Calculated properties

We ran perturbation theory (r²SCAN) on Nb₂Se₄Sr [Pbcm, #57] (temperature: 600, bands: hse06, carriers: holes, doping: 19) and found that its high-frequency dielectric constant ε∞ used in the AMSET calculation is 11.7. When Ge₃Te₅Zn₂ [R3m, #160] is calculated with DFT-r2SCAN, the theoretical Kane energy parameter of the lowest vertical band-to-band transition is 2.97 eV. When AlF3 [Im-3] (temperature: 300, grain: 1) is calculated with DFT-r2SCAN, the max. principal κL (300 K, BTE, r2SCAN) is 15.13 W m⁻¹ K⁻¹, the mean κ_lat at 300 K with no phonon–isotope scattering (r2SCAN phonon BTE) is 15.13 W m⁻¹ K⁻¹, the 4ph scattering rate Γ_4ph normalised by the total rate for heat-carrying modes at 300 K (BTE with r2SCAN force constants) is 6.4 %, the phonon mean-free-path at a normalised accumulated thermal conductivity of 0.5 at 300 K (Peierls–Boltzmann equation, r²SCAN) is 9.3 nm, the phononic thermal conductivity κph parallel to the crystallographic a axis at 300 K from the BTE at the r2SCAN level is 15.13 W m⁻¹ K⁻¹ and the BTE-calculated b-direction phonon thermal conductivity κph at 300 K in r2SCAN is 15.13 W m⁻¹ K⁻¹. As measured, AlF3 (phase not stated) has a thermal conductivity of 0.31 W/(m K) (cross-plane, 0.194-0.544 um film on sapphire). When Nd₆O₂₆Sr₂₁ [I4/mmm, #139] is calculated with DFT-r2SCAN, the theoretical density is 5.67 g/cm3, the energy relative to competing phases is 68 meV atom⁻¹ and the density of states at the Fermi level is 0.18 per eV per atom. When CsHgScTe₃ [Cmcm, #63] is calculated with DFT-r2SCAN, the theoretical energy band gap is 1.1 eV. We ran r²SCAN+U on Al₄FeO₈Zn [F4̄3m, #216] and found that its theoretical density is 4.43 g/cm3 and its energy relative to competing phases is 2 meV atom⁻¹. When BaBiHMg [P4/nmm, #129] is calculated with DFT-HSE06, the theoretical energy band gap is 1.2 eV. We ran DFT-r2SCAN on AuCuTe₄W [P4̄2c, #112] and found that its cell volume per atom is 30 Å³ per atom. We ran r²SCAN+rVV10 on RbO2 [I4/mmm] and found that its largest atomic magnetic moment is 0.31 μ_B, its volume magnetization μ0M is 0.00 T, its unsigned degree of spin polarisation at EF is 0.00 % and its lowest energy among non-FM spin configurations, referenced to FM is -6 meV per magnetic atom. When Ba₂CdNbO₆ [I4/m, #87] is calculated with DFT-r2SCAN, the magnetization M is 0.1 Bohr magnetons per atom. When BiLu [P6̄m2, #187] (temperature: 600, bands: hse06, doping: 20) is calculated with Boltzmann transport at a constant relaxation time (r²SCAN's bands fitted to HSE06's, without spin-orbit coupling), the n-type Seebeck coefficient S (CRTA, n = 10²⁰ cm⁻³, T = 600 K) is -18 uV/K, the electron m*_cond at n = 10²⁰ cm⁻³ and 600 K is 0.29 m_0, the Nv*K* for electrons (n = 10²⁰ cm⁻³, T = 600 K) is 15.8, the (S²σ)_max for electron doping (CRTA, τ = 10 fs, T = 600 K) is 85.0 μW/(cm K²), the doping-optimised n-type power factor along the most favourable axis at 600 K for a 10 fs scattering time is 131.7 μW/(cm K²) and the ratio of the maximum n-type power factor along the best axis to the worst-axis power factor at the same carrier concentration and 600 K is 2.1. We ran DFT-r2SCAN on Na3PtIn [P-6m2] and found that its median-to-maximum ratio of the plasma frequencies along the three principal axes is 1, its flat-surface solar absorptance is 28 %, its T_vis (daylight, 10 nm thick film) is 60 %, its localised surface plasmon Q factor (−ε1/ε2) for 633 nm light is 1.96, its R at 633 nm is 76 % and its reflectance difference between polarizations at 633 nm is 14 points. We ran DFT-r2SCAN on MoN₂Ti [Pmmn, #59] and found that its magnetization M is 0.0 Bohr magnetons per atom. We ran DFT-HSE06 on GeSiAs2 [Pm] (carriers: electrons) and found that its me* (HSE06, lightest direction) is 0.11 m_0, its assured conduction-band density of states effective mass at the HSE06 level is 1.35 m_0, its n-type Fermi surface complexity factor Nv*K* from HSE06 is 7.9, its assured electron complexity factor (HSE06) is 7.9, its min[E_CB2(k) − E_CB1(k)] for k near the CBM (HSE06) is 0.37 eV and its smallest vertical energy difference, up to 5 eV, between the electron band and the next band near the conduction band edge in HSE06 is 0.37 eV. We ran DFT-r2SCAN on Bi2O3 [P-421c] and found that its theoretical density is 8.91 g/cm3, its energy relative to competing phases is 8 meV atom⁻¹ and its crystal binding energy relative to isolated atoms is 3.89 eV per atom. Experiment gives it a density of 9.14 g/cm³ (β, tetragonal). Experiment gives Bi2O3 (monoclinic, P21/c) a cohesive energy of 3.573 eV per atom (0 K). When B₂O₄Sr [P2₁/c, #14] is calculated with DFT-HSE06, the theoretical smallest direct gap is 8.09 eV.